{"formula": "amorphous Si79B21 oxide", "xc": "r²SCAN", "remark": "a learned potential made the glass", "static dielectric constant": 3.70}
{"formula": "70.2HfO2·19La2O3·10.7SrO glass", "xc": "r2SCAN with HSE06's shift", "remark": "a learned potential made the glass", "calculated Tauc gap [eV]": 5.45, "refractive index at 633 nm": 2.031}
{"formula": "In15Sb10Se75 glass", "xc": "r2SCAN+rVV10", "remark": "a learned potential made the glass", "density [g/cm³]": 4.988, "Young's modulus [GPa]": 20.6, "mean bond length [Å]": 2.604, "formation energy [eV/atom]": -0.210}
{"formula": "58.8HfO2·14.1La2O3·23.5SrO·3.5Nb2O5 glass", "xc": "r2SCAN+rVV10", "remark": "a learned potential made the glass", "density [g/cm³]": 7.147, "Young's modulus [GPa]": 93.7, "mean coordination of the cations": 6.33, "mean bond length [Å]": 2.298, "formation energy [eV/atom]": -3.61}
{"formula": "amorphous In68Sn26W6 oxide", "xc": "r2SCAN+rVV10", "remark": "a learned potential made the glass", "density [g/cm³]": 6.847, "Young's modulus [GPa]": 108, "mean coordination of the cations": 5.72, "mean bond length [Å]": 2.120, "formation energy [eV/atom]": -1.81}
{"formula": "Ge40Sb17Se43 glass", "xc": "r2SCAN+D3", "remark": "a learned potential made the glass", "formation energy [eV/atom]": -0.0711}
{"formula": "amorphous La61Al29Ba10 oxide", "xc": "r²SCAN", "remark": "a learned potential made the glass", "static dielectric constant": 19.2}
{"formula": "48.6ZnO·35.8SnO2·12.7Ga2O3·2.9In2O3 glass", "xc": "r2SCAN with HSE06's shift", "remark": "a learned potential made the glass", "refractive index at 633 nm": 2.048}
{"formula": "Si66N34 glass (ρ = 2.657 g/cm³)", "xc": "r2SCAN with HSE06's shift", "remark": "a learned potential made the glass; this method failed a lab check: refractive index", "refractive index at 633 nm": 3.302}
{"formula": "Al0.56Si0.44O1.474N0.164 glass", "xc": "r²SCAN", "remark": "a learned potential made the glass", "calculated gap with tail states [eV]": 3.75}
{"formula": "90SiO2·10BaO glass", "xc": "r²SCAN", "remark": "a learned potential made the glass", "static dielectric constant": 5.06}
{"formula": "Ge48Sb17Se27S8 glass", "xc": "r2SCAN with HSE06's shift", "remark": "a learned potential made the glass", "refractive index at 1550 nm": 4.334}